A neutral La vacancy (VLa) (next to 12 La) in Mg-La compound MgLa7 (Fm-3m) (32-atom cell, Mg-rich) was studied in r2SCAN, where its defect formation energy equals 1.57 eV.
The (010) surface plane of SrCa2Te3 (strontium calcium telluride) (Immm) (12.8 Å film) was studied in PBEsol, where its surface energy per unit area equals 0.33 J/m2.